Computed values

When the reaction GeH4(g) + Cl* → GeH3* + HCl(g) (exchange with a surface group; the two bonds swap partners) at a surface Si atom on Cl-covered Si(110) (in-plane supercell area 1.25 nm²) is calculated with transition-state theory on HSE06-D3(BJ)//r2SCAN+rVV10 (remark: not checked against measurements; includes the strain of a crowded layer), the log10 of the number of barrier crossings per second per free site from the gas at 1 Torr, 400 °C is -22.1, the log10 of the number of barrier crossings per second per free site from the gas at 1 Torr, 600 °C is -16.4, the log10 of the number of barrier crossings per second per free site from the gas at 1 Torr, 800 °C is -12.8, the log10 of the number of barrier crossings per second per free site from the gas at 1 Torr, 1000 °C is -10.3 and the lg(k/s⁻¹), adsorbed state → TS, at 400 °C is -14.8.